monoclinic HfO₂, Sn incorporated on the Hf sublattice paired with a vacant O site, O site with Hf coordination number 3 and average bond distance 2.08 Å, supercell moment 0 μB for charge +2, 1 μB for charge +1, metastable atomic arrangement for charge +1 by hybrid DFT (HSE06) (remark: one charge is never the lowest (negative U)) -> mass-weighted displacement ΔQ between the charge states (+2/+1) 3.96 amu^½ Å, largest displacement of an atom between the charge states (+2/+1) 0.43 Å